DFT results

According to r2SCAN+U, Co₂Ge₃TaO₁₂ (Cmm2) has a bulk modulus of 234 GPa.

At the r²SCAN level, ordered Sn₀.₇₅Ge₀.₂₅O₂ (C2/c) shows a bulk modulus of 212 GPa.

According to r²SCAN, Ag₂Au₇Al₃O₆ (C2/m) has a bulk modulus of 167 GPa.

At the r²SCAN level, Ba3Sc4O9 (R-3) shows a bulk modulus of 132 GPa.

According to r²SCAN, Re₃I₅Cl₄ (P2₁/m) has a bulk modulus of 5 GPa.

According to r2SCAN+U, YFe₂O₅ (P1̄) has a bulk modulus of 148 GPa.

At the r²SCAN level, NiSn6O8 (Fm-3m) shows a bulk modulus of 79 GPa.

At the r²SCAN level, BiAs₃O₆ (P1̄) shows a bulk modulus of 20 GPa.

According to r²SCAN, GdIn₃Ga₈F₃₆ (P321) has a bulk modulus of 29 GPa.

According to r²SCAN, Na₄Mg₄RhBi₃ (C2/m) has a bulk modulus of 26 GPa.

At the r2SCAN+rVV10 level, V₂SiS₄ (Pnma) shows a bulk modulus of 76 GPa.

According to r²SCAN, ScZr₂S (P4₂/n) has a bulk modulus of 108 GPa.

According to r²SCAN, Heusler Ru2TaAl (Fm-3m) has a bulk modulus of 261 GPa.

At the r²SCAN level, Ta₂FeOsAl₂ (Cmcm) shows a bulk modulus of 212 GPa.

At the r2SCAN+rVV10 level, Ag2BeSnTe4 (I-42m) shows a bulk modulus of 48 GPa.

According to r2SCAN+rVV10, ordered Ge₀.₇₅Si₀.₂₅Nb₂Te₄ (P1̄) has a bulk modulus of 39 GPa.